crystal & system & functional & remark & Ge-O distance at the transition state (a bond that the reaction forms) [Å] & H-Hf distance at the transition state (a bond that the reaction forms) [Å] & Ge-H distance at the transition state (a bond that the reaction breaks) [Å] & lower bound on the transition state's imaginary frequency [cm-1] \\
\hline
amorphous HfO$_{2}$ with 6.7 OH/nm² & reaction Ge2H6 → GeH2(GeH3)* + H*, A = 1.19 nm² per cell & r2SCAN+rVV10 & one patch of a glass that a learned potential made; other bonds change too & 1.94 & 1.99 & 2.05 & 36 \\